Simulation summary

Formula  Symmetry  System  Theory  Remark  Migration volume (along c) [Å³]  Vineyard attempt frequency (along c) [THz]  Magnitude of the saddle's imaginary frequency (along c) [THz]
trigonal Al$_3$Pt$_2$  P$\bar{3}$m1  Al self-interstitial  DFT-r2SCAN  not checked against measurements  3.5  0.67  3.0